DFT results

When a (100) slab of germanium (Ge) (space group P4₂/mnm) (11.2 Å film, hydrogen-capped) is calculated with r²SCAN, the surface energy referenced to the bulk and molecular H₂ is 0.296 J/m2.
We ran mTASK on Ga₆AlP₂As₅ (space group Cm) and found that its calculated widest DOS gap near the Fermi level EF is 2.205 eV and its calculated energy gap between occupied and unoccupied states is 2.205 eV.